DFT results

[r2SCAN+rVV10] film of Bi (011̄2) (R3̄m) on Si₂N₂O (010) (Cmc2₁) (remark: this method failed a lab check: work of separation): interface separation energy = 0.74 J/m^2
[r2SCAN+rVV10] Pm-3m ScAl3(111) on P-3m1 Ta2C(01-11): interface separation energy = 3.16 J/m^2, minimum distance across the interface d_min = 2.13 angstrom, contact potential difference Φ(film) − Φ(substrate) = -0.22 eV
[r2SCAN+rVV10] Ag (111) on top of rock salt-structured NaF (001) (remark: this method failed a lab check: a work of adhesion's change between two substrates): work of interfacial separation per unit area = 0.36 J/m^2, Wad (capped at 2γ_metal) = 0.36 J/m^2, Young's contact angle = 135 deg
[r2SCAN+rVV10] film of SmRh (100) (Pm3̄m) on BaTe (100) (Fm3̄m) (remark: this method failed a lab check: work of separation): interface separation energy = 1.54 J/m^2
[r2SCAN+rVV10] Ta (110) on top of TiO₂ (101) (rutile type) (remark: this method failed a lab check: a work of adhesion's change between two substrates): work of interfacial separation per unit area = 2.94 J/m^2, Wad (capped at 2γ_metal) = 2.94 J/m^2, Young's contact angle = 88 deg
[r2SCAN+rVV10] Ta (110) on top of Pt-ended delafossite-structured PtCoO₂ (0001) (remark: this method failed its lab check): work of interfacial separation per unit area = 7.51 J/m^2, Wad (capped at 2γ_metal) = 5.72 J/m^2, Young's contact angle = 0 deg
[r2SCAN+rVV10] film of YSi₂ (001) (I4₁/amd) on BaMg₂P₂ (101̄1) (P3̄m1) (remark: this method failed a lab check: work of separation): interface separation energy = 0.98 J/m^2
[r2SCAN+rVV10] film of Ti₈C₅ (0001) (R3̄m) on MoTe₂ (0001) (P6₃/mmc) (remark: this method failed a lab check: work of separation): interface separation energy = 1.98 J/m^2